DFT results

- H_i in low-density a-InGaZnO4 (ρ = 4.75 g/cm³), average over samples: r2SCAN + transition-state theory (remark: a learned potential made the glass; the activation energy is too high, to judge by measurements) Ea(D) of the defect (q = +1, 100–400 °C) 1.44 eV